DFT results

According to HSE, nitrogen substituting for oxygen in amorphous gallium zinc oxide with Ga:Zn = 1:5 (O site, originally CN = 4 with r(O–Zn) = 1.90, 1.95, 1.99, 2.06 Å) (remark: a learned potential made the glass; not checked against measurements, and a related check on crystals missed; one site in one model) has a reaction energy ΔE for V_O (charge 0) + ½N₂ → filled site (charge -1) with EF at the conduction band minimum (negative if favourable) of -0.12 eV and a reaction energy ΔE for V_O (charge +2) + ½N₂ → filled site (charge -1) with EF at the conduction band minimum (negative if favourable) of -0.74 eV.